We ran DFT (r2SCAN) on orthorhombic CoY6Te2 (#38) and found that its density is 5.81 g/cm³, its energy above competing phases is 33 meV/atom, its cohesive energy is 4.49 eV/atom and its states at Fermi level is 0.79 per eV per atom.

We ran the study of a defect (r2SCAN, against HSE06's band edges) on a P interstitial defect (P_{i}) in tetragonal HgCuAgGeTe4 (#82) and found that its defect's formation energy in mid-gap, under the growth that favours it is 1.90 eV and its interstitial's formation energy in mid-gap, from its element is 1.71 eV.